AM05 run on Sr2Pb2S2TeSe (space group #6) (remark: doubtful: it includes the strain energy of another functional's geometry) finished: excess enthalpy over a mechanical mixture of R3m SrPbSSe and R3m SrPbSTe = 11.81 meV/atom